DFT results

compound	symmetry	case	functional	result
SrCe2O4	Cc, No. 9	-	r²SCAN	density ρ 6.85 g/cm3; energy relative to the most stable decomposition products 72 meV atom⁻¹; atomization energy per atom 6.40 eV atom⁻¹
CsOCN	Ima2	-	r²SCAN	density ρ 3.40 g/cm3; energy relative to the most stable decomposition products -21 meV atom⁻¹; atomization energy per atom 5.07 eV atom⁻¹
Sc2CoGe6	Cmce, No. 64	-	r²SCAN	ΔHf -0.43 eV atom⁻¹
La48Ni15N	Cm	-	r²SCAN	ΔHf -0.19 eV atom⁻¹
NaPO3NH3	R-3, No. 148	-	HSE	theoretical min. direct gap 6.86 eV
Cs2HgSnS4	C2/c	-	HSE	theoretical min. direct gap 2.33 eV
Mo4AgB4Sb	I-42m, No. 121	-	r²SCAN	bulk modulus K 181 GPa
Hf2GeTe2	R-3m, No. 166	-	r²SCAN	density ρ 8.57 g/cm3; energy relative to the most stable decomposition products 10 meV atom⁻¹; atomization energy per atom 5.10 eV atom⁻¹; density of states at the Fermi energy 0.25 per eV per atom
Ir2In2Sn	Pcca	(012) surface	r²SCAN	surface energy γ 1.21 J m-2
BaHfN2(001) surface	P4/nmm, No. 129	-	r²SCAN	adsorption energy of the undissociated CH4 molecule with the r²SCAN meta-GGA -0.13 eV
Co4Si3P	R3	(10-11) surface, no spin	r²SCAN	surface energy γ 1.40 J m-2
Mn4AlB4	Immm, No. 71	-	r²SCAN	magnetic moment per atom 0.00 μB/atom
Si3B2N6	I-43m, No. 217	neutral N vacancy, μ_N at the N-rich limit	r²SCAN	formation energy E_f 4.56 eV
Cu7BeGe	Cm, No. 8	-	r²SCAN	density ρ 8.43 g/cm3; energy relative to the most stable decomposition products 47 meV atom⁻¹; atomization energy per atom 3.86 eV atom⁻¹; density of states at the Fermi energy 0.26 per eV per atom
Lu12Zr10GeSiO42	P1, No. 1	-	r²SCAN	magnetic moment per atom 0.00 μB/atom
HfZr2V2MnGe3	Pmmn, No. 59	-	r²SCAN	maximum on-site magnetic moment 3.34 μ_B; μ_0M_s 0.00 T; absolute DOS spin polarization at EF 0.00 %; energy by which FM order is favored over the best competing order -135 meV per magnetic atom
Ta5Tl2Te2	I4/mmm, No. 139	-	GGA-PBEsol	magnetic moment per atom 0.00 μB/atom
NbV7S14	P-3, No. 147	-	r²SCAN	atomic volume 18.1 A^3/atom
Lu2Se3	P-1	-	r²SCAN	atomic volume 27.1 A^3/atom
NbGa7Sb8	F-43m, No. 216	-	r²SCAN	ΔHf -0.10 eV atom⁻¹
Na2Lu4Si8PN17	P1	-	r²SCAN	ΔHf -1.40 eV atom⁻¹
Mo3B2(111) surface	P4/mbm, No. 127	-	r²SCAN	workfunction 4.77 eV
hexagonal Ga2S3	-	-	r²SCAN	magnetic moment per atom 0.00 μB/atom
Li2TaO3	Immm	-	r²SCAN	atomic volume 9.1 A^3/atom